[DFT-PBEsol] CaIrO3-type magnesium metagermanate, at a pressure of 4 GPa: hole mass (harmonic mean over directions) = 1.726 m_e